compound	space group	system	theory	remark	result
AlB₂N₃	I4̄m2, no. 119	+0.75% biaxial strain in the (110) plane	PBEsol+D3(BJ)	-	volume 7.3 Å³/atom
GdNi₄In	F4̄3m, no. 216	-	SevenNet-0 (machine-learned potential)	without LO-TO splitting	top optical phonon 267 cm-1